Crystal  Symmetry  Functional  Cell volume per atom [Å³/atom]
Sn2MgSrO6  R-3  r²SCAN+rVV10  12.9